DFT results

[r2SCAN] Ba2ReF8 (space group C2/m): volume = 18.2 Å³ per atom
[r2SCAN] Co2FeMn (space group P4/mmm): imaginary part of the interband dielectric function at 0.5 eV = 40, imaginary part of the interband dielectric function at 0.75 eV = 34, imaginary part of the interband dielectric function at 1 eV = 22, imaginary part of the interband dielectric function at 1.25 eV = 21, imaginary part of the interband dielectric function at 1.5 eV = 24, imaginary part of the interband dielectric function at 2 eV = 24
[r2SCAN] In3La4Pd (space group P4/mmm): occupation n_5s per In atom = 1.2, occupied In 5s band center relative to the Fermi level = -5.27 eV, occupation n_5p per In atom = 2.0, occupied In 5p band center relative to the Fermi level = -1.41 eV
[r²SCAN+rVV10] Se3SrY2 (space group P-3m1): plasma energy = 3.24 eV, r.m.s. Fermi speed = 5.36 ×10⁵ m/s, interconnect figure of merit ρλ = 28.1 ×10⁻¹⁶ Ω m², smallest principal plasma frequency = 1.86 eV, largest intraband plasma frequency = 3.74 eV, figure of merit ρλ along the optimal transport axis = 21.4 ×10⁻¹⁶ Ω m²
[r2SCAN] O4TeZn (space group Pnc2): energy spacing of the two uppermost valence bands = 0.46 eV
[HSE06] MnTe3Ti (space group R-3): calculated direct band gap = 0.37 eV
[r2SCAN] ErRh2Si2 (space group I4/mmm): volume = 16.0 Å³ per atom
[r2SCAN] CuGaLaO5Sr (space group Cc): elastic constant C44 = 67.7 GPa, elastic constant C55 = 54.4 GPa, elastic constant C66 = 58.0 GPa, elastic constant C15 = 3.4 GPa, elastic constant C25 = 3.8 GPa, elastic constant C35 = -8.9 GPa